DFT results

Crystal, Symmetry, Theory, Bulk modulus [GPa]
monoclinic ordered Al0.5Ga0.5P0.625As0.375, Cm, PET-OMat-S (machine-learned potential), 72